Computed values

Formula	Space group	System	Functional	Remark	Result
KAuS3	C2/c	-	r²SCAN	doubtful	hole mass (harmonic mean over directions) 1.446 m_e
Hf3SnS8	P2/m	two-dimensional (2D) nanosheet, 2 monolayers	HLE16	-	hole mass (harmonic mean over directions) 0.526 m_e
PbN3Br	P21/m	-	TM	doubtful	hole mass (harmonic mean over directions) 1.047 m_e
α-MgCl2	R-3m	two-dimensional (2D) nanosheet, 1L	rev-vdW-DF2	-	hole mass (harmonic mean over directions) 0.970 m_e
B5P2AsSb2	P1	-	HLE16	-	hole mass (harmonic mean over directions) 0.335 m_e
KLi2Sb	Pmmn	-	r²SCAN	-	hole mass (harmonic mean over directions) 0.391 m_e; shear modulus (Hill average) 12.06 GPa; Young's modulus (Hill average) 29.45 GPa; highest zone-centre vibration of the computed cell 401.7 cm⁻¹; Poisson's ratio (Hill average) 0.221; longitudinal speed of sound in a polycrystal 3.576 km/s
MgBeCdSe3	Cc	-	PBEsol	-	hole mass (harmonic mean over directions) 0.436 m_e; energy of mixing from Be2CdSe3 and Mg2CdSe3 in the Cc structure 8.721 meV/atom
Ag2AlGaSTe3	P1	-	OFR2	-	hole mass (harmonic mean over directions) 0.265 m_e; energy of mixing from Ag2Ga2STe3 and Ag2Al2STe3 in the C2 structure 0.586 meV/atom
Na2LaYTe2S2	P2/m	-	r²SCAN	doubtful	hole mass (harmonic mean over directions) 0.571 m_e
CsLaTe2	R-3m	-	r²SCAN	-	hole mass (harmonic mean over directions) 0.538 m_e
SiSe2	P-4m2	two-dimensional (2D) nanosheet, 2 monolayers	LDA	-	hole mass (harmonic mean over directions) 0.530 m_e
BeZnTeS	Cm	-	LDA	-	hole mass (harmonic mean over directions) 0.303 m_e